amorphous-phase InGaZnO4, In atom (neighbours O at 2.02, 2.07, 2.08 and 2.18 Å; nearest metal Ga at 2.98 Å; 1.85 Å from the defect) at an O vacancy holding one H (charge 0; as H on metal; the missing O was bonded to 2 In, 1 Ga and 1 Zn; nearest metals In at 1.9 Å, In at 2.1 Å, Zn at 2.2 Å, Ga at 3.3 Å and Ga at 3.4 Å) by LAK on r2SCAN geometries (remark: not checked against measurements; a learned potential made the glass; it may ionize in a larger cell; the isotropic part lacks core polarization; this form is never the stable one in HSE06) → ¹¹⁵In isotropic hyperfine coupling constant 327 MHz, principal hyperfine parameter Aii of ¹¹⁵In (smallest in magnitude) 298 MHz, intermediate-magnitude principal value of the ¹¹⁵In hyperfine tensor 303 MHz, ¹¹⁵In A-tensor principal value (largest by absolute value) 380 MHz